{"compound": "the reaction Co(iPr-amd)2(g) → Co(s) + 2 CH3CN(g) + 5 C2H4(g) + 2 HCN(g) + 3 H2(g)", "system": "iPr-amd: N,N'-diisopropylacetamidinate", "method": "optB88-vdW//rev-vdW-DF2", "remark": "this method missed its lab check, putting depositions too far uphill", "reaction energy from total electronic energies [eV]": 9.48, "reaction Gibbs energy at 200 °C with all gaseous species at partial pressures of 1 bar [eV]": -0.12, "reaction Gibbs energy at 300 °C with all gaseous species at partial pressures of 1 bar [eV]": -1.82, "reaction Gibbs energy at 400 °C with all gaseous species at partial pressures of 1 bar [eV]": -3.52}
{"compound": "the reaction W(CO)6(g) + 6 N2O(g) → W(s) + 6 CO2(g) + 6 N2(g)", "method": "optB88-vdW//rev-vdW-DF2", "remark": "this method missed its lab check, putting depositions too far uphill", "reaction energy from total electronic energies [eV]": -16.08, "reaction Gibbs energy at 200 °C with all gaseous species at partial pressures of 1 bar [eV]": -19.34, "reaction Gibbs energy at 300 °C with all gaseous species at partial pressures of 1 bar [eV]": -19.97, "reaction Gibbs energy at 400 °C with all gaseous species at partial pressures of 1 bar [eV]": -20.61}
{"compound": "reaction Rh(Me-amd)(CO)2(g) + 2 H2O(g) → Rh(s) + CH3NC(CH3)NCH2(g) + 2 CO2(g) + 5/2 H2(g)", "system": "Me-amd: N,N'-dimethylacetamidinate", "method": "optB88-vdW//rev-vdW-DF2", "remark": "this method missed its lab check, putting depositions too far uphill", "reaction energy from total electronic energies [eV]": 0.92, "reaction Gibbs energy at 200 °C with all gaseous species at partial pressures of 1 bar [eV]": -0.85, "reaction Gibbs energy at 300 °C with all gaseous species at partial pressures of 1 bar [eV]": -1.11, "reaction Gibbs energy at 400 °C with all gaseous species at partial pressures of 1 bar [eV]": -1.38}
{"compound": "reaction TiCl4(g) + 11/6 (CH3)2NNH2(g) → TiN(s) + 11/6 CH3NCH2(g) + 1/6 N2(g) + 4 HCl(g) + 1/2 NH3(g)", "method": "RPBE//rev-vdW-DF2", "remark": "this method missed its lab check, putting depositions too far uphill", "reaction energy from total electronic energies [eV]": 1.62, "reaction Gibbs energy at 200 °C with all gaseous species at partial pressures of 1 bar [eV]": -1.39, "reaction Gibbs energy at 300 °C with all gaseous species at partial pressures of 1 bar [eV]": -1.90, "reaction Gibbs energy at 400 °C with all gaseous species at partial pressures of 1 bar [eV]": -2.41}
{"compound": "reaction MoO2(acac)2(g) + 3/4 Al(CH3)3(g) → Mo(s) + 3/4 Al(acac)(CH3)2(g) + 1/2 CH2CCHCCH(g) + 9/2 HCHO(g)", "system": "acac: acetylacetonate", "method": "rev-vdW-DF2", "remark": "this method missed its lab check, putting depositions too far uphill", "reaction energy from total electronic energies [eV]": 6.92, "reaction Gibbs energy at 200 °C with all gaseous species at partial pressures of 1 bar [eV]": 3.44, "reaction Gibbs energy at 300 °C with all gaseous species at partial pressures of 1 bar [eV]": 2.80, "reaction Gibbs energy at 400 °C with all gaseous species at partial pressures of 1 bar [eV]": 2.17}
{"compound": "the reaction Ir(C2H4)2Cp(g) + 5/2 CH3OH(g) → Ir(s) + 9/2 C2H4(g) + 5/2 HCHO(g)", "method": "r2SCAN+rVV10//rev-vdW-DF2", "remark": "this method missed its lab check, putting depositions too far uphill", "reaction energy from total electronic energies [eV]": 3.16, "reaction Gibbs energy at 200 °C with all gaseous species at partial pressures of 1 bar [eV]": 0.05, "reaction Gibbs energy at 300 °C with all gaseous species at partial pressures of 1 bar [eV]": -0.50, "reaction Gibbs energy at 400 °C with all gaseous species at partial pressures of 1 bar [eV]": -1.05}
{"compound": "reaction 2 Co(iPr-amd)2(g) + 1/2 Si2Cl6(g) → Co2Si(s) + 7/2 CH3CH(CH3)NC(CH3)NC(CH3)CH3(g) + CH3CHCH2(g) + 1/2 CH3CN(g) + 3 HCl(g) + 1/2 NH3(g)", "system": "iPr-amd: N,N'-diisopropylacetamidinate", "method": "r2SCAN+rVV10//rev-vdW-DF2", "remark": "this method missed its lab check, putting depositions too far uphill", "reaction energy from total electronic energies [eV]": 4.47, "reaction Gibbs energy at 200 °C with all gaseous species at partial pressures of 1 bar [eV]": -1.11, "reaction Gibbs energy at 300 °C with all gaseous species at partial pressures of 1 bar [eV]": -2.13, "reaction Gibbs energy at 400 °C with all gaseous species at partial pressures of 1 bar [eV]": -3.15}
{"compound": "reaction Ni(iPr-amd)2(g) + 5 Al(CH3CH(CH2)CH3)3(g) → NiAl3(s) + 2 Al(CH3CH(CH2)CH3)2(iPr-amd)(g) + 11 CH3C(CH2)CH3(g) + 11/2 H2(g)", "system": "iPr-amd: N,N'-diisopropylacetamidinate", "method": "r2SCAN+rVV10//rev-vdW-DF2", "remark": "this method missed its lab check, putting depositions too far uphill", "reaction energy from total electronic energies [eV]": 2.45, "reaction Gibbs energy at 200 °C with all gaseous species at partial pressures of 1 bar [eV]": -7.71, "reaction Gibbs energy at 300 °C with all gaseous species at partial pressures of 1 bar [eV]": -9.50, "reaction Gibbs energy at 400 °C with all gaseous species at partial pressures of 1 bar [eV]": -11.30}
{"compound": "reaction Cu(hfac)2(g) + CH3CH(CH3)OH(g) → Cu(s) + 2 Hhfac(g) + CH3C(CH3)O(g)", "system": "Hhfac: hexafluoroacetylacetone (enol), hfac: hexafluoroacetylacetonate", "method": "rev-vdW-DF2", "remark": "this method missed its lab check, putting depositions too far uphill", "reaction energy from total electronic energies [eV]": -0.32, "reaction Gibbs energy at 200 °C with all gaseous species at partial pressures of 1 bar [eV]": -1.39, "reaction Gibbs energy at 300 °C with all gaseous species at partial pressures of 1 bar [eV]": -1.59, "reaction Gibbs energy at 400 °C with all gaseous species at partial pressures of 1 bar [eV]": -1.79}
{"compound": "MoSi2(s) formation via Mo(C6H6)2(g) + 4 SiH2I2(g) → MoSi2(s) + 2 C6H6(g) + 2 SiI4(g) + 4 H2(g)", "method": "optB88-vdW//rev-vdW-DF2", "remark": "this method missed its lab check, putting depositions too far uphill", "reaction energy from total electronic energies [eV]": -2.96, "reaction Gibbs energy at 200 °C with all gaseous species at partial pressures of 1 bar [eV]": -4.39, "reaction Gibbs energy at 300 °C with all gaseous species at partial pressures of 1 bar [eV]": -4.67, "reaction Gibbs energy at 400 °C with all gaseous species at partial pressures of 1 bar [eV]": -4.95}
{"compound": "reaction 5 Ni(CH2CHCH2)Cp(g) + 8 AlI3(g) + 5/2 H2(g) → Ni5Al3(s) + 5 AlCp(g) + 5 C2H2(g) + 12 I2(g) + 5 CH4(g)", "method": "optB88-vdW//rev-vdW-DF2", "remark": "this method missed its lab check, putting depositions too far uphill", "reaction energy from total electronic energies [eV]": 24.61, "reaction Gibbs energy at 200 °C with all gaseous species at partial pressures of 1 bar [eV]": 17.06, "reaction Gibbs energy at 300 °C with all gaseous species at partial pressures of 1 bar [eV]": 15.56, "reaction Gibbs energy at 400 °C with all gaseous species at partial pressures of 1 bar [eV]": 14.08}
{"compound": "reaction Sc(N(CH3)2)3(g) + SiH4(g) → ScSi(s) + CH3NCH2(g) + 2 HCN(g) + 7/2 H2(g) + 2 CH4(g)", "method": "RPBE//rev-vdW-DF2", "remark": "this method missed its lab check, putting depositions too far uphill", "reaction energy from total electronic energies [eV]": 2.18, "reaction Gibbs energy at 200 °C with all gaseous species at partial pressures of 1 bar [eV]": -2.60, "reaction Gibbs energy at 300 °C with all gaseous species at partial pressures of 1 bar [eV]": -3.45, "reaction Gibbs energy at 400 °C with all gaseous species at partial pressures of 1 bar [eV]": -4.31}
{"compound": "reaction Ti(N(CH3)2)3Cp(g) + 1/3 Si3H8(g) → TiSi(s) + 3 CH3NCH2(g) + 5/2 C2H4(g) + 1/3 H2(g)", "method": "rev-vdW-DF2", "remark": "this method missed its lab check, putting depositions too far uphill", "reaction energy from total electronic energies [eV]": 4.03, "reaction Gibbs energy at 200 °C with all gaseous species at partial pressures of 1 bar [eV]": 0.45, "reaction Gibbs energy at 300 °C with all gaseous species at partial pressures of 1 bar [eV]": -0.24, "reaction Gibbs energy at 400 °C with all gaseous species at partial pressures of 1 bar [eV]": -0.92}
{"compound": "the reaction Zr(CH3O)(MeCp)2(CH3)(g) + Si2H6(g) → ZrSi2(s) + MeCpH(g) + cyclo[C(CH2)CHCHCHCH](g) + 1/2 C2H4(g) + HCHO(g) + 4 H2(g)", "system": "MeCpH: 1-methylcyclopentadiene", "method": "r2SCAN+rVV10//rev-vdW-DF2", "remark": "this method missed its lab check, putting depositions too far uphill", "reaction energy from total electronic energies [eV]": 4.83, "reaction Gibbs energy at 200 °C with all gaseous species at partial pressures of 1 bar [eV]": 0.99, "reaction Gibbs energy at 300 °C with all gaseous species at partial pressures of 1 bar [eV]": 0.30, "reaction Gibbs energy at 400 °C with all gaseous species at partial pressures of 1 bar [eV]": -0.39}
{"compound": "reaction Ni(acac)2(g) + 13/11 SiH4(g) → Ni(s) + 13/11 SiH3OC(CH3)(CHC(CH3)(O))(g) + 4/11 CH3C(CH2)OH(g) + 13/11 C2H4(g) + 7/11 CO2(g)", "system": "acac: acetylacetonate", "method": "r2SCAN+rVV10//rev-vdW-DF2", "remark": "this method missed its lab check, putting depositions too far uphill", "reaction energy from total electronic energies [eV]": 0.41, "reaction Gibbs energy at 200 °C with all gaseous species at partial pressures of 1 bar [eV]": -0.64, "reaction Gibbs energy at 300 °C with all gaseous species at partial pressures of 1 bar [eV]": -0.85, "reaction Gibbs energy at 400 °C with all gaseous species at partial pressures of 1 bar [eV]": -1.07}
{"compound": "reaction HfCp2Cl2(g) + SiH3CH3(g) → HfSi(s) + 15/7 CpH(g) + 2/7 CH4(g) + 2 HCl(g)", "method": "rev-vdW-DF2", "remark": "this method missed its lab check, putting depositions too far uphill", "reaction energy from total electronic energies [eV]": 4.06, "reaction Gibbs energy at 200 °C with all gaseous species at partial pressures of 1 bar [eV]": 2.37, "reaction Gibbs energy at 300 °C with all gaseous species at partial pressures of 1 bar [eV]": 2.04, "reaction Gibbs energy at 400 °C with all gaseous species at partial pressures of 1 bar [eV]": 1.71}
{"compound": "reaction 4 Ru(Me-amd)2(CO)2(g) + 3 SiCl4(g) + 10 H2(g) → Ru4Si3(s) + 8 CH3NCCH2(g) + 4 C2H4(g) + 8 CO(g) + 12 HCl(g) + 8 NH3(g)", "system": "Me-amd: N,N'-dimethylacetamidinate", "method": "optB88-vdW//rev-vdW-DF2", "remark": "this method missed its lab check, putting depositions too far uphill", "reaction energy from total electronic energies [eV]": 26.09, "reaction Gibbs energy at 200 °C with all gaseous species at partial pressures of 1 bar [eV]": 7.40, "reaction Gibbs energy at 300 °C with all gaseous species at partial pressures of 1 bar [eV]": 3.72, "reaction Gibbs energy at 400 °C with all gaseous species at partial pressures of 1 bar [eV]": 0.08}
{"compound": "reaction Pt(CH3)3Cp(g) + 8 (CH3)2NNH2(g) → Pt(s) + 8 CH3NCH2(g) + 8 HCN(g) + 15 H2(g)", "method": "r2SCAN+rVV10//rev-vdW-DF2", "remark": "this method missed its lab check, putting depositions too far uphill", "reaction energy from total electronic energies [eV]": 16.33, "reaction Gibbs energy at 200 °C with all gaseous species at partial pressures of 1 bar [eV]": -2.65, "reaction Gibbs energy at 300 °C with all gaseous species at partial pressures of 1 bar [eV]": -5.74, "reaction Gibbs energy at 400 °C with all gaseous species at partial pressures of 1 bar [eV]": -8.88}
{"compound": "reaction 1/2 [RuCl2(CO)3]2(g) + 7 AlH3(N(CH3)3)(g) → RuAl6(s) + AlHCl2(g) + 7 N(CH3)3(g) + 3 CO(g) + 10 H2(g)", "method": "optB88-vdW//rev-vdW-DF2", "remark": "this method missed its lab check, putting depositions too far uphill", "reaction energy from total electronic energies [eV]": 0.60, "reaction Gibbs energy at 200 °C with all gaseous species at partial pressures of 1 bar [eV]": -8.20, "reaction Gibbs energy at 300 °C with all gaseous species at partial pressures of 1 bar [eV]": -9.88, "reaction Gibbs energy at 400 °C with all gaseous species at partial pressures of 1 bar [eV]": -11.58}
{"compound": "the reaction ScCp3(g) + 3/2 [AlI3]2(g) + 6 H2(g) → Al3Sc(s) + 3 CpH(g) + 9 HI(g)", "method": "rev-vdW-DF2", "remark": "this method missed its lab check, putting depositions too far uphill", "reaction energy from total electronic energies [eV]": 11.05, "reaction Gibbs energy at 200 °C with all gaseous species at partial pressures of 1 bar [eV]": 8.06, "reaction Gibbs energy at 300 °C with all gaseous species at partial pressures of 1 bar [eV]": 7.48, "reaction Gibbs energy at 400 °C with all gaseous species at partial pressures of 1 bar [eV]": 6.91}
{"compound": "the reaction TiF4(g) + 4 SiCl4(g) + 8 H2(g) → TiSi2(s) + 2 SiF2(g) + 16 HCl(g)", "method": "optB88-vdW//rev-vdW-DF2", "remark": "this method missed its lab check, putting depositions too far uphill", "reaction energy from total electronic energies [eV]": 14.93, "reaction Gibbs energy at 200 °C with all gaseous species at partial pressures of 1 bar [eV]": 10.79, "reaction Gibbs energy at 300 °C with all gaseous species at partial pressures of 1 bar [eV]": 9.94, "reaction Gibbs energy at 400 °C with all gaseous species at partial pressures of 1 bar [eV]": 9.10}
{"compound": "reaction ZrCpCl3(g) + 7 Al(C2H5)3(g) → ZrAl3(s) + Al(C2H5)2Cp(g) + 3 AlCl(g) + 19 C2H4(g) + 19/2 H2(g)", "method": "rev-vdW-DF2", "remark": "this method missed its lab check, putting depositions too far uphill", "reaction energy from total electronic energies [eV]": 21.31, "reaction Gibbs energy at 200 °C with all gaseous species at partial pressures of 1 bar [eV]": 3.39, "reaction Gibbs energy at 300 °C with all gaseous species at partial pressures of 1 bar [eV]": 0.24, "reaction Gibbs energy at 400 °C with all gaseous species at partial pressures of 1 bar [eV]": -2.89}
{"compound": "reaction Ni(iPr-dad)2(g) + SiH3Cl(g) → NiSi(s) + 2 iPr-dad(g) + H2(g) + HCl(g)", "system": "iPr-dad: 1,4-diisopropyl-1,4-diazabutadiene", "method": "r2SCAN+rVV10//rev-vdW-DF2", "remark": "this method missed its lab check, putting depositions too far uphill", "reaction energy from total electronic energies [eV]": 0.56, "reaction Gibbs energy at 200 °C with all gaseous species at partial pressures of 1 bar [eV]": -1.11, "reaction Gibbs energy at 300 °C with all gaseous species at partial pressures of 1 bar [eV]": -1.43, "reaction Gibbs energy at 400 °C with all gaseous species at partial pressures of 1 bar [eV]": -1.76}
{"compound": "the reaction Ti(CH3)2Cp2(g) + 16 H2(g) → Ti(s) + 12 CH4(g)", "method": "r2SCAN+rVV10//rev-vdW-DF2", "remark": "this method missed its lab check, putting depositions too far uphill", "reaction energy from total electronic energies [eV]": -12.74, "reaction Gibbs energy at 200 °C with all gaseous species at partial pressures of 1 bar [eV]": -8.15, "reaction Gibbs energy at 300 °C with all gaseous species at partial pressures of 1 bar [eV]": -7.69, "reaction Gibbs energy at 400 °C with all gaseous species at partial pressures of 1 bar [eV]": -7.17}
{"compound": "the reaction Ru(tmm)(CO)3(g) + 11 H2O(g) → Ru(s) + 7 CO2(g) + 14 H2(g)", "system": "tmm: trimethylenemethane", "method": "rev-vdW-DF2", "remark": "this method missed its lab check, putting depositions too far uphill", "reaction energy from total electronic energies [eV]": 3.61, "reaction Gibbs energy at 200 °C with all gaseous species at partial pressures of 1 bar [eV]": -3.24, "reaction Gibbs energy at 300 °C with all gaseous species at partial pressures of 1 bar [eV]": -4.16, "reaction Gibbs energy at 400 °C with all gaseous species at partial pressures of 1 bar [eV]": -5.12}
{"compound": "the reaction 2 Ni(iPr-dad)2(g) + 3 Al(C2H5)3(g) → Ni2Al3(s) + 8 CH3CCH(g) + 9 C2H4(g) + 8 HCN(g) + 33/2 H2(g)", "system": "iPr-dad: 1,4-diisopropyl-1,4-diazabutadiene", "method": "RPBE//rev-vdW-DF2", "remark": "this method missed its lab check, putting depositions too far uphill", "reaction energy from total electronic energies [eV]": 30.32, "reaction Gibbs energy at 200 °C with all gaseous species at partial pressures of 1 bar [eV]": -0.55, "reaction Gibbs energy at 300 °C with all gaseous species at partial pressures of 1 bar [eV]": -5.89, "reaction Gibbs energy at 400 °C with all gaseous species at partial pressures of 1 bar [eV]": -11.23}
{"compound": "the reaction MoO2Cl2(g) + 4 NH3(g) → MoN(s) + 3 H2(g) + 3/2 N2(g) + 2 HCl(g) + 2 H2O(g)", "method": "rev-vdW-DF2", "remark": "this method missed its lab check, putting depositions too far uphill", "reaction energy from total electronic energies [eV]": 2.73, "reaction Gibbs energy at 200 °C with all gaseous species at partial pressures of 1 bar [eV]": -0.02, "reaction Gibbs energy at 300 °C with all gaseous species at partial pressures of 1 bar [eV]": -0.42, "reaction Gibbs energy at 400 °C with all gaseous species at partial pressures of 1 bar [eV]": -0.83}
{"compound": "reaction 2 Ni(Me-amd)2(g) + 3 SiH2I2(g) → Ni2Si(s) + 2 SiI3N(C(CH3)(NCH3))(CH3)(g) + 2 HMe-amd(g) + 2 H2(g)", "system": "HMe-amd: N,N'-dimethylacetamidine, Me-amd: N,N'-dimethylacetamidinate", "method": "rev-vdW-DF2", "remark": "this method missed its lab check, putting depositions too far uphill", "reaction energy from total electronic energies [eV]": -5.95, "reaction Gibbs energy at 200 °C with all gaseous species at partial pressures of 1 bar [eV]": -6.00, "reaction Gibbs energy at 300 °C with all gaseous species at partial pressures of 1 bar [eV]": -6.05, "reaction Gibbs energy at 400 °C with all gaseous species at partial pressures of 1 bar [eV]": -6.11}
{"compound": "reaction Hf(N(CH3)2)3Cp(g) + 2 SiH4(g) → HfSi2(s) + 4 C2H4(g) + 3 HCN(g) + 6 H2(g)", "method": "RPBE//rev-vdW-DF2", "remark": "this method missed its lab check, putting depositions too far uphill", "reaction energy from total electronic energies [eV]": 6.32, "reaction Gibbs energy at 200 °C with all gaseous species at partial pressures of 1 bar [eV]": -1.37, "reaction Gibbs energy at 300 °C with all gaseous species at partial pressures of 1 bar [eV]": -2.76, "reaction Gibbs energy at 400 °C with all gaseous species at partial pressures of 1 bar [eV]": -4.16}
{"compound": "gas–solid reaction 5 Mo(C6H6)2(g) + 3 SiCl4(g) + 6 H2(g) → Mo5Si3(s) + 10 C6H6(g) + 12 HCl(g)", "method": "rev-vdW-DF2", "remark": "this method missed its lab check, putting depositions too far uphill", "reaction energy from total electronic energies [eV]": -1.55, "reaction Gibbs energy at 200 °C with all gaseous species at partial pressures of 1 bar [eV]": -7.75, "reaction Gibbs energy at 300 °C with all gaseous species at partial pressures of 1 bar [eV]": -9.05, "reaction Gibbs energy at 400 °C with all gaseous species at partial pressures of 1 bar [eV]": -10.33}
{"compound": "the reaction 0.3617 W(s) + H2O(g) → 0.02128 W17O47(s) + H2(g)", "method": "optB88-vdW//rev-vdW-DF2", "remark": "not checked against measurements", "reaction energy from total electronic energies [eV]": -0.85, "reaction Gibbs energy at 200 °C with all gaseous species at partial pressures of 1 bar [eV]": -0.83, "reaction Gibbs energy at 300 °C with all gaseous species at partial pressures of 1 bar [eV]": -0.79, "reaction Gibbs energy at 400 °C with all gaseous species at partial pressures of 1 bar [eV]": -0.76}
{"compound": "reaction 2 Co(acac)3(g) + 9 Al(CH3)3(g) → Co2Al9(s) + 9/2 CH3CHCH2(g) + 15/2 C2H4(g) + 12 CO(g) + 33/2 CH4(g)", "system": "acac: acetylacetonate", "method": "rev-vdW-DF2", "remark": "this method missed its lab check, putting depositions too far uphill", "reaction energy from total electronic energies [eV]": 9.72, "reaction Gibbs energy at 200 °C with all gaseous species at partial pressures of 1 bar [eV]": -10.02, "reaction Gibbs energy at 300 °C with all gaseous species at partial pressures of 1 bar [eV]": -13.83, "reaction Gibbs energy at 400 °C with all gaseous species at partial pressures of 1 bar [eV]": -17.55}